Calculated properties

Calculations on Sr2Au3Ga8 in I4/mmm with r2SCAN+rVV10 yield a highest Drude plasma frequency along any direction of 6.13 eV and a largest minus smallest principal plasma frequency of 2.81 eV. With PBEsol, quasi-harmonic to first order, we obtain for cubic terbium dihydride an average linear thermal expansion coefficient from 300 to 1000 K calculated with PBEsol of 11.7 ppm/°C, a direction-averaged linear CTE at room temperature from PBEsol of 6.7 ppm/°C and an average Grüneisen parameter at room temperature (PBEsol) of 1.02. Calculations on orthorhombic Na4Ag2Se3 in No. 71 with HSE06 hybrid DFT yield a theoretical direct band gap of 2.69 eV and a mass density of 3.71 g/cm^3. In experiments on Ba2TiGe2O8 (P4bm), the density is 4.89 g/cm³ (fresnoite type, powder, X-ray). With r2SCAN meta-GGA, we obtain for tetragonal barium titanium germanate in No. 100 a mass density of 4.80 g/cm^3, a decomposition energy ΔE_d (compound minus competing phases) of 9 meV/atom and an atomisation energy per atom of 5.71 eV atom⁻¹. With HSE06 hybrid DFT, we obtain for tetragonal Bi2ScO4Cl in No. 123 a theoretical direct band gap of 2.86 eV. Calculations on cubic LiIr2Ge in No. 225 with PBEsol, quasi-harmonic to first order yield a direction-averaged linear CTE at room temperature from PBEsol of 8.7 ppm/°C, an average linear thermal expansion coefficient from 300 to 1000 K calculated with PBEsol of 9.4 ppm/°C, an average Grüneisen parameter at room temperature (PBEsol) of 2.03 and a PBEsol thermal pressure coefficient at room temperature of 5.86 MPa/K. Calculations on tetragonal SrLa2Ga2O7 in No. 139 with r2SCAN meta-GGA yield an E_form of -2.98 eV atom⁻¹. Calculations on cubic rubidium aluminate in No. 227 with r2SCAN meta-GGA yield an E_form of -2.77 eV atom⁻¹. Experiment gives RuAsS (P21/c) a density of 7.08 g/cm³ (arsenopyrite type, 298 K, X-ray density). With r2SCAN meta-GGA, we obtain for ruarsite (RuAsS) in P21/c a mass density of 7.09 g/cm^3, a decomposition energy ΔE_d (compound minus competing phases) of -21 meV/atom and an atomisation energy per atom of 4.64 eV atom⁻¹. Calculations on trigonal Ti4Cu2C2N in No. 164 with r2SCAN meta-GGA yield a mass density of 5.72 g/cm^3, a decomposition energy ΔE_d (compound minus competing phases) of 118 meV/atom, an atomisation energy per atom of 6.03 eV atom⁻¹ and a density of states at the Fermi energy of 0.67 per eV per atom. With r2SCAN meta-GGA, we obtain for beta-mercury(II) iodate (remark: without LO-TO splitting) a top zone-centre optical mode of 792 cm⁻¹. With r2SCAN meta-GGA, we obtain for the tetragonal PrPd2Ag7 (100) surface in No. 123 a surface formation energy of 1.11 J/m². Calculations on rhombohedral SrCaS2 in No. 166 with HSE06 hybrid DFT yield a theoretical direct band gap of 4.11 eV, a mass density of 3.15 g/cm^3 and a decomposition energy ΔE_d (compound minus competing phases) of 12 meV/atom. Calculations on monoclinic LiSi2As3 in No. 9 with r2SCAN+D4 yield a conduction-band effective mass of 0.33 m_e. Calculations on Ga2GeO5 in P-1 with r2SCAN meta-GGA yield a V/N of 10.6 Å³/atom. With GGA-PBE, we obtain for rhombohedral KAgCd4As2 in No. 166 a net spin moment of 0.00 μB/atom. With r2SCAN+D4, we obtain for monoclinic ZrTi2S6 in No. 12 a mass density of 3.38 g/cm^3. With r2SCAN, from the Fermi surface, we obtain for triclinic NaMo6S8 in No. 2 an average plasma frequency of 1.31 eV. With r2SCAN+rVV10, we obtain for hexagonal yttrium(III) bromide in No. 194 a V/N of 37.6 Å³/atom. With r2SCAN meta-GGA, we obtain for cubic ZnIn2S4 in Fd-3m an E_form of -0.83 eV atom⁻¹. Calculations on tetragonal Cs2HgTe2 in No. 139 with r2SCAN meta-GGA yield an E_form of -0.92 eV atom⁻¹. With r2SCAN with independent particles and G0W0's gap, at long wavelengths, we obtain for AlTiTaO6 in P-421m a zero-frequency birefringence at the independent-particle level of 0.102 and a long-wavelength refractive index (IPA) of 2.11. Calculations on defect chalcopyrite ZnGa2S4 in I-4 with HSE06 hybrid DFT yield a theoretical E_gap of 3.60 eV. Calculations on cubic yttrium(II) oxide in No. 225 with r2SCAN meta-GGA yield a net spin moment of 0.00 μB/atom. With r2SCAN meta-GGA, we obtain for Li2SnO2 in P21/m a conduction-band effective mass of 0.52 m_e. With r2SCAN+rVV10, we obtain for trigonal Mg3ZrN in No. 156 an E_form of -0.72 eV atom⁻¹. With r2SCAN+rVV10, we obtain for tetragonal Na3AgBi4 in No. 123 a mass density of 7.80 g/cm^3, a decomposition energy ΔE_d (compound minus competing phases) of 66 meV/atom, an atomisation energy per atom of 2.32 eV atom⁻¹ and a density of states at the Fermi energy of 0.39 per eV per atom. With r2SCAN meta-GGA, we obtain for NaMg2InS4 in Cmmm a mass density of 3.41 g/cm^3, a decomposition energy ΔE_d (compound minus competing phases) of 34 meV/atom and an atomisation energy per atom of 3.70 eV atom⁻¹. With r2SCAN+D4, for the best-conducting or the mean polarisation, we obtain for hexagonal LiI3 in No. 189 an interband onset energy (interband ε₂ = 1, best-conducting or average polarisation) of 6.17 eV and a lowest plasmon excitation energy (polarization-averaged or polarized along the best-conducting direction) of 4.58 eV. Calculations on hexagonal Ti3Tc3BP2 in No. 189 with r2SCAN meta-GGA yield a r2SCAN resistivity of a square wire of width 8 nm at room temperature of 70.6 uOhm cm. With r2SCAN+rVV10, we obtain for Li2NiP2 in Cmcm an E_form of -0.48 eV atom⁻¹. Calculations on orthorhombic BaInGe5 in No. 36 with r2SCAN+rVV10, from the Fermi surface yield an average plasma frequency of 3.20 eV.